DFT results

We ran BLYP on GaInTeS$_{5}$ (P1, triclinic) (remark: doubtful: it includes the strain energy of another functional's geometry) and found that its mixing enthalpy with respect to P1 In$_{2}$TeS$_{5}$ and P1 Ga$_{2}$TeS$_{5}$ is -4.265 meV per atom.